We ran PET-OMat-S (machine-learned potential) on Hf2Co2Zn [Immm] and found that its Hill-averaged shear modulus GH is 42.34 GPa, its E_Hill is 115.9 GPa, its Poisson's ratio from the Hill-averaged bulk and shear moduli is 0.369, its polycrystalline longitudinal sound velocity is 4.202 km/s, its polycrystalline transverse sound velocity is 1.915 km/s and its Debye temperature from elastic constants is 257.5 K.
We ran LDA on rhombohedral Al6Ti7 [R-3m] and found that its electronic density of states near the Fermi level (within about 0.4 eV) is 0.876 states/eV per atom.
We ran r2SCAN+rVV10 on N_{O} (3-fold site) in monoclinic PdTeO3 [P2_1/m] (1 in every 18 substituted) and found that its lattice parameter along the a axis is 3.873 Å, its b-axis length is 6.253 Å, its lattice constant c is 6.434 Å, its average of the 3 shortest interatomic distances from the doping site is 1.949 Å and its relative change in volume per atom is 0.353 %.
When the (11-20) hexagonal BiBaLi surface [P6_3/mmc] (12.4 Å thick) is calculated with PBEsol+D3(BJ), the IP is 3.29 eV.